DFT results

Within vdW-DF2, orthorhombic BeSiN2 (Pna21) is found to have a bulk modulus K of 207 GPa.

Within PBE0, BaSO4 (Pnma) is found to have a bulk modulus K of 54 GPa. In experiments on it, the bulk modulus is 55 GPa (barite, single crystal, 298 K, adiabatic).